We ran Tersoff (force field) on 2H-SiC (P63mc) (+1.2% [11-20]/[1-100] shear strain) and found that its E_strained − E_unstrained is 0.969 meV atom⁻¹ and its shear stress τ is 2.567 GPa. As measured, MnB2 (P6/mmm) has a formation enthalpy of -94.2 kJ/mol (298 K). We ran r²SCAN+rVV10 on AlB2-type MnB2 and found that its formation enthalpy is -0.37 eV per atom. We ran Hartree-Fock on TiIrZnAl (F-43m) (under uniaxial strain of -1% in the [111] direction) and found that its calculated bandgap energy is 5.29 eV. We ran PET-OMAD-S (machine-learned potential) on CaAg2S2 (I41/amd) and found that its atomic volume is 20.6 Å^3/atom. We ran DFT (PBEsol) on Sc2YAlN4 (P3m1) and found that its lowest zone-centre optic mode frequency (negative when imaginary) is 133.8 1/cm, its mean high-frequency relative permittivity is 6.803 and its isotropically averaged refractive index n(λ → ∞) is 2.608. When Sn5S2Se2Te (R3m) (biaxial ε_∥ = +1.2%, (10-10) plane) is calculated with GW (G₀W₀@r²SCAN), the calculated bandgap energy is 0.18 eV. We ran DFT (r2SCAN) on CaCdO2 (P3121) and found that its atomic volume is 16.2 Å^3/atom. When Ga2AlP2As (P-3m1) (at the lattice parameters of In2AlP2As) is calculated with DFT (r2SCAN), the lowest zone-centre optic mode frequency (negative when imaginary) is -91.46 1/cm. When D022 VAl3 (I4/mmm) (under uniaxial strain of +1.6% in the [100] direction) is calculated with DFT (r2SCAN), the atomic volume is 14.6 Å^3/atom. When MgSc2O4 (Fd-3m) is calculated with DFT-LDA (remark: doubtful: it includes the strain energy of another functional's geometry), the formation enthalpy is -3.74 eV per atom. When CuGeP2 (I-42d) (biaxial ε_∥ = +1%, (001) plane) is calculated with DFT-LDA, the calculated bandgap energy is 0.00 eV. When SrIr2Zn (R-3m) is calculated with SevenNet-l3i5 (machine-learned potential), the elastic constant C44 is 2.50 GPa and the ν_VRH is 0.342. We ran DFT (r2SCAN) on SbSO (I4/mmm) and found that its lowest zone-centre optic mode frequency (negative when imaginary) is -109.0 1/cm. When unstrained MgSe (rock salt, Fm-3m) is measured, the refractive index is 2.44 (at 589 nm). When rock-salt MgSe (Fm-3m) (under uniaxial strain of +2.4% in the [001] direction) is calculated with HSE06+BSE, the index of refraction at 589 nm (excitons included) is 2.800. We ran WC on ScGaAl2N4 (Pmm2) (biaxial ε_∥ = +4.5%, (001) plane) and found that its calculated bandgap energy is 2.45 eV. When CdSiPBi (I212121) is calculated with MACE-MPA-0 (machine-learned potential) (remark: doubtful: it relaxed to a cell whose proportions differ from the given one's by over 8%), the formation enthalpy is 0.07 eV per atom. When RuCuAl2 (Cmme) is calculated with DFT-LDA, the formation enthalpy is -0.51 eV per atom. We ran SevenNet-0 (machine-learned potential) on In4NSb3 (P3m1) and found that its lowest zone-centre optic mode frequency (negative when imaginary) is 19.63 1/cm. When Ga4NPAs2 (Amm2) is calculated with PET-MAD-S 1.6 (machine-learned potential), the atomic volume is 19.0 Å^3/atom. We ran DFT (r2SCAN) on CdGeBi2 (I-42d) (at the lattice parameters of CdPbBi2) and found that its calculated bandgap energy is 0.00 eV. We ran DFT (PBEsol) on LaCoP (I41md) (ε_biax = +1.6% in the (001) plane, all other strains zero) (remark: without LO-TO splitting) and found that its highest optical phonon frequency at Γ is 306 1/cm. As measured, unstrained Nb2O5 (orthorhombic, Pbam) has a band gap of 3.5 eV. We ran hybrid DFT (HSE06) on Nb2O5 (C2/m) (+3% [001] uniaxial strain, lateral dimensions fixed) and found that its calculated direct gap E_g,dir is 4.150 eV. We ran rVV10 on ZrPtSSe3 (P3m1) (+0.75% biaxial strain in the (0001) plane) and found that its atomic volume is 23.7 Å^3/atom. When Ta5Pt (C2/m) (ε_biax = +1.5% in the (100) plane, all other strains zero) is calculated with SevenNet-0 (machine-learned potential), the E_strained − E_unstrained is 10.64 meV atom⁻¹ and the average in-plane stress (tensile positive) is 6.141 GPa.